* Rb2ClBr (space group P4/mmm): DFT (PBEsol) static εr 5.7
* SrCa2SSe2 (space group Immm): r2SCAN meta-GGA static εr 11.2
* TlNaS (space group P4/nmm): DFT (PBEsol) static εr 23.4
* K3F2Br (space group Immm), +4.5% strain applied along the [100] axis: r2SCAN meta-GGA static εr 5.7